Relaxed structures from a DFT study of Na on Zn's site at the perfect basal screw dislocation in ZnO (P63mc)

They can include metastable forms and reference structures, such as a clean host or a free molecule. Learned potentials proposed many of the starting structures, and made any amorphous part.

The defect in the perfect supercell (NaO288Zn287, charge +1), relaxed in r2SCAN:
576
Lattice="16.8108 -15.6338 0 16.8108 15.6338 0 0 0 12.941" pbc="T T T"
O 18.68 -13.446 -0.001
O 20.575 -11.03 0.002
Zn 18.68 -10.485 0
O 18.679 -8.48 0
O 24.288 -8.455 0.001
Zn 9.334 -7.827 -0.001
Zn 20.541 -7.847 0.001
O 20.547 -5.862 0.001
O 9.335 -5.849 0.001
O 14.938 -5.849 0
O 26.155 -5.849 0
Zn 7.466 -5.221 0.001
Zn 13.071 -5.224 0
Zn 18.679 -5.236 0
Zn 24.287 -5.224 0.001
O 18.679 -3.255 0
O 7.466 -3.244 0.002
O 13.072 -3.246 0.001
O 24.285 -3.245 0
Zn 3.751 -2.618 -0.001
Zn 9.333 -2.617 0.001
Zn 14.942 -2.625 0
Zn 20.545 -2.626 0
Zn 26.152 -2.618 -0.001
O 3.947 -0.706 0.002
O 9.346 -0.639 0.003
O 14.944 -0.646 0.001
O 20.545 -0.647 0
Zn 7.47 -0.018 0.004
Zn 13.078 -0.016 0.002
Zn 18.678 -0.02 0
Zn 24.277 -0.015 -0.001
O 7.476 1.965 0.002
O 13.076 1.963 0.001
O 18.678 1.958 0
Zn 3.742 2.606 0.003
Zn 9.342 2.592 0.002
Zn 14.944 2.588 0
Zn 20.545 2.586 -0.001
O 9.344 4.572 0.002
O 14.944 4.567 0.001
O 20.546 4.563 0
Zn 7.475 5.2 0.003
Zn 13.077 5.195 0.001
Zn 18.678 5.19 0
Zn 24.279 5.195 -0.001
O 13.075 7.172 0.001
O 18.678 7.167 0
O 24.28 7.172 0
Zn 9.344 7.806 0.001
Zn 14.944 7.793 0
Zn 20.543 7.799 0
O 14.941 9.768 0
O 20.544 9.775 0.001
Zn 13.081 10.414 0
Zn 18.679 10.422 0.001
O 18.68 12.397 0.001
O 15.867 -13.662 1.62
Zn 17.741 -13.027 1.62
O 12.136 -11.059 1.616
O 17.73 -11.03 1.64
Zn 15.867 -10.43 1.618
Zn 21.49 -10.429 1.625
O 10.268 -8.455 1.617
O 15.868 -8.449 1.617
O 21.488 -8.448 1.623
Zn 12.136 -7.829 1.616
Zn 17.746 -7.848 1.611
Zn 23.354 -7.827 1.619
O 6.539 -5.859 1.618
O 12.136 -5.85 1.618
O 17.744 -5.862 1.617
O 23.353 -5.849 1.618
Zn 10.269 -5.223 1.618
Zn 15.878 -5.232 1.618
Zn 21.481 -5.231 1.616
Zn 27.089 -5.222 1.618
O 4.676 -3.268 1.633
O 15.876 -3.252 1.618
O 21.482 -3.251 1.617
O 10.27 -3.244 1.618
O 27.086 -3.243 1.617
Zn 6.53 -2.611 1.62
Zn 12.138 -2.619 1.618
Zn 17.744 -2.626 1.617
Zn 23.348 -2.622 1.617
Zn 28.955 -2.616 1.616
O 6.583 -0.638 1.645
O 12.144 -0.641 1.619
O 17.744 -0.647 1.617
O 23.346 -0.643 1.617
O 28.943 -0.636 1.614
Zn 4.698 -0.015 1.621
Zn 10.276 -0.013 1.621
Zn 15.878 -0.019 1.618
Zn 21.478 -0.019 1.617
Zn 27.078 -0.011 1.615
Zn 32.673 -0.016 1.635
O 4.684 1.972 1.624
O 10.276 1.966 1.62
O 15.877 1.96 1.618
O 21.479 1.96 1.617
O 27.081 1.967 1.615
Zn 6.546 2.594 1.621
Zn 12.144 2.591 1.618
Zn 17.745 2.585 1.617
Zn 23.345 2.589 1.616
Zn 28.949 2.596 1.613
O 6.549 4.575 1.623
O 12.144 4.569 1.619
O 17.745 4.563 1.618
O 23.347 4.567 1.617
Zn 10.278 5.2 1.619
Zn 15.879 5.193 1.619
Zn 21.478 5.193 1.617
Zn 27.079 5.201 1.616
O 10.278 7.179 1.618
O 15.879 7.17 1.619
O 21.479 7.17 1.617
Zn 12.146 7.806 1.617
Zn 17.747 7.799 1.616
Zn 23.346 7.799 1.617
O 12.146 9.784 1.617
O 17.747 9.775 1.616
Zn 15.877 10.397 1.617
Zn 21.479 10.398 1.622
O 15.862 12.365 1.615
Zn 17.737 13.016 1.628
O 0.829 -0.705 1.792
O 18.68 -13.661 3.242
Zn 14.937 -13.041 3.234
O 14.934 -11.06 3.238
O 20.55 -11.058 3.24
Zn 13.069 -10.434 3.235
Zn 18.683 -10.429 3.242
O 13.07 -8.455 3.235
O 24.288 -8.453 3.237
O 18.682 -8.448 3.24
Zn 9.334 -7.828 3.234
Zn 14.939 -7.829 3.235
Zn 20.549 -7.827 3.237
O 9.336 -5.85 3.236
O 14.939 -5.85 3.236
O 20.548 -5.848 3.237
O 26.155 -5.849 3.236
Zn 7.467 -5.222 3.235
Zn 13.072 -5.224 3.235
Zn 18.677 -5.232 3.233
Zn 24.286 -5.224 3.236
O 18.678 -3.252 3.235
O 7.473 -3.246 3.239
O 13.073 -3.246 3.236
O 24.285 -3.245 3.235
O 29.886 -3.245 3.235
Zn 3.733 -2.612 3.229
Zn 9.338 -2.617 3.237
Zn 14.942 -2.623 3.234
Zn 20.546 -2.626 3.234
Zn 26.152 -2.618 3.234
O 3.743 -0.632 3.242
O 9.358 -0.639 3.245
O 14.944 -0.644 3.236
O 20.545 -0.647 3.234
O 26.146 -0.639 3.233
Zn 1.861 -0.015 3.248
Zn 13.078 -0.015 3.237
Zn 18.678 -0.02 3.235
Zn 24.278 -0.015 3.234
Zn 29.862 -0.006 3.24
O 7.482 1.974 3.244
O 13.076 1.963 3.237
O 18.678 1.959 3.235
O 24.28 1.964 3.233
O 29.876 1.973 3.234
Zn 3.735 2.592 3.23
Zn 9.348 2.598 3.238
Zn 14.945 2.589 3.235
Zn 20.545 2.588 3.234
Zn 26.146 2.594 3.232
O 9.348 4.576 3.239
O 14.944 4.567 3.236
O 20.546 4.566 3.235
O 26.147 4.572 3.234
Zn 7.479 5.202 3.24
Zn 13.078 5.198 3.236
Zn 18.677 5.192 3.235
Zn 24.278 5.197 3.235
O 13.077 7.176 3.236
O 18.677 7.169 3.235
O 24.279 7.175 3.236
Zn 9.345 7.807 3.236
Zn 14.946 7.8 3.237
Zn 20.546 7.793 3.236
O 14.945 9.776 3.239
O 20.548 9.768 3.24
Zn 13.081 10.412 3.236
Zn 18.681 10.398 3.238
O 18.688 12.366 3.247
Zn 14.947 13.022 3.228
O 31.713 -0.638 3.256
Zn 7.494 -0.005 3.254
O 15.875 -13.669 4.85
Zn 32.69 -0.019 4.848
O 15.88 12.391 4.849
Zn 17.751 13.022 4.847
Zn 17.742 -13.038 4.851
O 12.135 -11.059 4.853
O 17.743 -11.058 4.857
Zn 15.875 -10.436 4.851
Zn 21.484 -10.432 4.855
O 10.269 -8.454 4.852
O 15.874 -8.456 4.852
O 21.485 -8.453 4.855
Zn 12.136 -7.828 4.852
Zn 17.742 -7.829 4.853
Zn 23.352 -7.828 4.854
O 12.137 -5.85 4.853
O 17.743 -5.85 4.854
O 6.534 -5.85 4.854
O 23.351 -5.849 4.854
Zn 10.27 -5.223 4.854
Zn 15.875 -5.226 4.853
Zn 21.482 -5.225 4.854
Zn 27.089 -5.222 4.854
O 4.67 -3.241 4.855
O 10.273 -3.245 4.855
O 15.876 -3.247 4.853
O 21.481 -3.247 4.853
O 27.086 -3.244 4.852
Zn 6.536 -2.615 4.852
Zn 12.141 -2.62 4.854
Zn 17.745 -2.625 4.852
Zn 23.349 -2.621 4.852
Zn 28.955 -2.616 4.852
O 0.934 -0.638 4.884
O 6.545 -0.636 4.861
O 12.149 -0.641 4.857
O 17.745 -0.646 4.853
O 23.345 -0.642 4.851
O 28.937 -0.638 4.857
Zn 4.677 -0.007 4.854
Zn 10.285 -0.01 4.861
Zn 15.879 -0.018 4.853
Zn 21.477 -0.018 4.851
Zn 27.073 -0.011 4.854
O 4.674 1.973 4.855
O 10.279 1.969 4.857
O 15.878 1.961 4.853
O 21.478 1.961 4.851
O 27.078 1.968 4.851
Zn 6.54 2.599 4.855
Zn 12.147 2.594 4.854
Zn 17.745 2.587 4.852
Zn 23.345 2.59 4.85
Zn 28.945 2.597 4.852
O 6.543 4.577 4.857
O 12.146 4.572 4.855
O 17.745 4.565 4.853
O 23.346 4.568 4.852
Zn 10.28 5.203 4.856
Zn 15.878 5.194 4.854
Zn 21.478 5.193 4.854
Zn 27.078 5.201 4.852
O 10.278 7.181 4.854
O 15.878 7.171 4.855
O 21.48 7.171 4.855
Zn 12.147 7.807 4.853
Zn 17.745 7.799 4.854
Zn 23.344 7.806 4.852
O 12.145 9.785 4.853
O 17.744 9.775 4.856
Zn 15.881 10.414 4.852
Zn 21.477 10.415 4.852
O 18.683 -13.655 6.47
Zn 14.941 -13.044 6.467
O 14.939 -11.063 6.468
O 20.55 -11.055 6.472
Zn 13.073 -10.434 6.469
Zn 18.68 -10.433 6.471
O 13.071 -8.455 6.469
O 18.679 -8.454 6.47
O 24.287 -8.452 6.472
Zn 9.334 -7.827 6.469
Zn 14.94 -7.83 6.469
Zn 20.547 -7.829 6.471
O 14.94 -5.851 6.47
O 20.548 -5.851 6.471
O 9.335 -5.849 6.471
O 26.154 -5.848 6.471
Zn 7.467 -5.221 6.471
Zn 13.073 -5.225 6.471
Zn 18.679 -5.226 6.471
Zn 24.285 -5.224 6.471
O 7.471 -3.242 6.473
O 13.075 -3.247 6.472
O 18.679 -3.248 6.471
O 24.283 -3.246 6.47
O 29.89 -3.242 6.469
Zn 3.734 -2.614 6.47
Zn 9.338 -2.617 6.471
Zn 14.943 -2.621 6.471
Zn 20.546 -2.622 6.47
Zn 26.15 -2.619 6.469
O 3.747 -0.634 6.473
O 9.345 -0.637 6.474
O 14.947 -0.643 6.472
O 20.546 -0.643 6.47
O 26.139 -0.641 6.468
O 31.748 -0.636 6.468
Zn 1.882 0 6.472
Zn 7.478 -0.007 6.474
Zn 13.083 -0.014 6.473
Zn 18.677 -0.019 6.471
Zn 24.273 -0.014 6.47
Zn 29.884 -0.013 6.469
O 7.475 1.971 6.474
O 13.078 1.964 6.472
O 18.678 1.959 6.47
O 24.277 1.964 6.468
O 29.881 1.968 6.467
Zn 3.739 2.599 6.471
Zn 9.343 2.597 6.472
Zn 14.947 2.589 6.471
Zn 20.545 2.586 6.469
Zn 26.143 2.596 6.467
O 9.344 4.575 6.473
O 14.945 4.567 6.471
O 20.546 4.564 6.47
O 26.145 4.573 6.468
Zn 7.476 5.203 6.473
Zn 13.08 5.2 6.472
Zn 18.679 5.193 6.471
Zn 24.276 5.2 6.47
O 13.079 7.178 6.471
O 18.68 7.17 6.471
O 24.278 7.178 6.47
Zn 9.344 7.807 6.471
Zn 14.947 7.807 6.471
Zn 20.546 7.805 6.47
O 14.947 9.784 6.47
O 20.546 9.782 6.471
Zn 13.08 10.413 6.471
Zn 18.677 10.411 6.471
O 18.68 12.387 6.471
Zn 14.95 13.02 6.469
O 15.874 -13.668 8.084
Zn 17.741 -13.038 8.087
O 12.134 -11.059 8.083
O 17.742 -11.058 8.083
Zn 15.874 -10.436 8.087
Zn 21.484 -10.432 8.091
O 10.268 -8.454 8.086
O 15.874 -8.456 8.086
O 21.484 -8.453 8.088
Zn 12.136 -7.828 8.085
Zn 17.742 -7.829 8.086
Zn 23.351 -7.828 8.089
O 17.743 -5.85 8.087
O 6.534 -5.85 8.089
O 12.137 -5.85 8.088
O 23.351 -5.849 8.089
Zn 10.27 -5.223 8.089
Zn 15.875 -5.226 8.088
Zn 21.482 -5.225 8.089
Zn 27.089 -5.222 8.089
O 4.669 -3.241 8.089
O 10.273 -3.244 8.089
O 15.876 -3.247 8.089
O 21.481 -3.247 8.088
O 27.085 -3.244 8.087
Zn 6.536 -2.615 8.09
Zn 12.141 -2.62 8.088
Zn 17.745 -2.625 8.089
Zn 23.349 -2.62 8.088
Zn 28.954 -2.616 8.086
O 0.933 -0.638 8.056
O 6.544 -0.636 8.088
O 12.148 -0.641 8.088
O 17.745 -0.646 8.089
O 23.345 -0.642 8.088
O 28.934 -0.638 8.077
Zn 4.675 -0.007 8.094
Zn 10.284 -0.01 8.087
Zn 15.879 -0.018 8.091
Zn 21.477 -0.018 8.089
Zn 27.072 -0.01 8.084
Zn 32.689 -0.019 8.092
O 4.673 1.973 8.09
O 10.278 1.969 8.088
O 15.878 1.96 8.089
O 21.479 1.961 8.088
O 27.077 1.968 8.084
Zn 6.539 2.599 8.09
Zn 12.146 2.594 8.088
Zn 17.745 2.587 8.088
Zn 23.345 2.59 8.087
Zn 28.944 2.597 8.081
O 6.542 4.577 8.09
O 12.145 4.572 8.088
O 17.745 4.565 8.088
O 23.346 4.568 8.087
Zn 10.279 5.202 8.089
Zn 15.878 5.194 8.089
Zn 21.478 5.194 8.087
Zn 27.078 5.201 8.086
O 10.278 7.18 8.089
O 15.878 7.171 8.087
O 21.48 7.171 8.085
Zn 12.146 7.807 8.089
Zn 17.745 7.798 8.087
Zn 23.344 7.806 8.087
O 12.145 9.784 8.088
O 17.744 9.774 8.085
Zn 15.881 10.414 8.09
Zn 21.476 10.414 8.09
O 15.88 12.391 8.089
Zn 17.751 13.022 8.092
O 18.678 -13.661 9.697
Zn 14.936 -13.041 9.699
O 14.932 -11.06 9.699
O 20.549 -11.058 9.705
Zn 13.068 -10.434 9.702
Zn 18.681 -10.428 9.7
O 13.069 -8.454 9.703
O 24.288 -8.453 9.706
O 18.681 -8.448 9.7
Zn 9.334 -7.828 9.704
Zn 14.938 -7.829 9.702
Zn 20.548 -7.827 9.705
O 9.336 -5.849 9.706
O 14.939 -5.85 9.704
O 20.548 -5.848 9.706
O 26.154 -5.849 9.706
Zn 7.467 -5.222 9.708
Zn 13.072 -5.225 9.706
Zn 18.677 -5.232 9.709
Zn 24.286 -5.224 9.707
O 18.678 -3.252 9.707
O 7.472 -3.245 9.706
O 13.073 -3.246 9.707
O 24.284 -3.245 9.705
O 29.885 -3.245 9.703
Zn 3.732 -2.612 9.711
Zn 9.337 -2.618 9.706
Zn 14.942 -2.623 9.707
Zn 20.546 -2.626 9.707
Zn 26.152 -2.618 9.704
O 3.741 -0.632 9.704
O 9.355 -0.639 9.702
O 14.944 -0.644 9.707
O 20.545 -0.647 9.706
O 26.145 -0.639 9.704
O 31.709 -0.637 9.68
Zn 1.859 -0.013 9.695
Zn 7.492 -0.005 9.695
Zn 13.078 -0.015 9.708
Zn 18.678 -0.02 9.707
Zn 24.278 -0.015 9.706
Zn 29.86 -0.006 9.697
O 7.48 1.974 9.703
O 13.076 1.963 9.707
O 18.678 1.959 9.706
O 24.28 1.964 9.704
O 29.874 1.973 9.7
Zn 3.733 2.593 9.713
Zn 9.347 2.598 9.706
Zn 14.945 2.588 9.706
Zn 20.545 2.588 9.705
Zn 26.146 2.594 9.703
O 9.346 4.575 9.706
O 14.944 4.566 9.706
O 20.546 4.566 9.705
O 26.146 4.572 9.704
Zn 7.478 5.202 9.707
Zn 13.078 5.197 9.708
Zn 18.677 5.192 9.706
Zn 24.278 5.198 9.704
O 13.077 7.175 9.707
O 18.677 7.169 9.706
O 24.279 7.175 9.704
Zn 9.344 7.807 9.707
Zn 14.946 7.799 9.704
Zn 20.546 7.793 9.704
O 14.944 9.775 9.702
O 20.549 9.768 9.702
Zn 13.081 10.412 9.706
Zn 18.681 10.397 9.705
O 18.689 12.364 9.694
Zn 14.947 13.023 9.71
O 0.829 -0.707 11.148
O 15.866 -13.662 11.313
Zn 17.74 -13.028 11.321
O 12.135 -11.058 11.321
O 17.729 -11.03 11.301
Zn 15.866 -10.43 11.319
Zn 21.489 -10.429 11.32
O 10.268 -8.455 11.322
O 15.868 -8.449 11.321
O 21.487 -8.449 11.319
Zn 12.136 -7.829 11.321
Zn 17.746 -7.848 11.329
Zn 23.353 -7.827 11.325
O 6.539 -5.858 11.325
O 17.744 -5.862 11.325
O 12.136 -5.85 11.323
O 23.353 -5.849 11.324
Zn 10.269 -5.223 11.324
Zn 15.878 -5.232 11.323
Zn 21.481 -5.231 11.327
Zn 27.089 -5.222 11.324
O 4.676 -3.269 11.31
O 15.876 -3.252 11.324
O 21.482 -3.251 11.324
O 10.27 -3.244 11.325
O 27.086 -3.244 11.322
Zn 6.53 -2.612 11.323
Zn 12.138 -2.619 11.324
Zn 17.744 -2.627 11.324
Zn 23.348 -2.622 11.323
Zn 28.955 -2.616 11.321
O 6.581 -0.638 11.305
O 12.143 -0.641 11.325
O 17.744 -0.647 11.324
O 23.346 -0.643 11.322
O 28.942 -0.637 11.322
Zn 4.697 -0.014 11.325
Zn 10.276 -0.013 11.327
Zn 15.878 -0.019 11.325
Zn 21.478 -0.019 11.323
Zn 27.076 -0.011 11.323
Zn 32.674 -0.016 11.302
O 4.681 1.972 11.32
O 10.276 1.966 11.325
O 15.877 1.959 11.324
O 21.479 1.96 11.322
O 27.08 1.968 11.321
Zn 6.544 2.594 11.325
Zn 12.144 2.591 11.324
Zn 17.745 2.585 11.323
Zn 23.345 2.59 11.321
Zn 28.948 2.597 11.321
O 6.548 4.575 11.322
O 12.143 4.569 11.324
O 17.745 4.563 11.323
O 23.347 4.568 11.322
Zn 10.277 5.2 11.327
Zn 15.879 5.192 11.324
Zn 21.478 5.193 11.324
Zn 27.079 5.201 11.322
O 10.277 7.179 11.324
O 15.878 7.17 11.322
O 21.479 7.17 11.324
Zn 12.146 7.806 11.324
Zn 17.747 7.799 11.325
Zn 23.346 7.799 11.323
O 12.145 9.784 11.324
O 17.747 9.775 11.326
Zn 15.876 10.397 11.325
Zn 21.479 10.397 11.322
O 15.861 12.365 11.324
Zn 17.737 13.015 11.309
Zn 14.947 -13.043 12.937
O 14.936 -11.059 12.939
Zn 13.071 -10.434 12.939
O 13.069 -8.455 12.939
Zn 14.937 -7.828 12.939
O 29.886 -3.242 12.94
O 26.145 -0.64 12.94
O 31.744 -0.633 12.939
Na 1.872 -0.018 12.939
Zn 29.882 -0.009 12.938
O 24.279 1.963 12.939
O 29.882 1.971 12.937
Zn 26.146 2.593 12.938
O 26.147 4.571 12.939
Zn 14.95 13.021 12.938
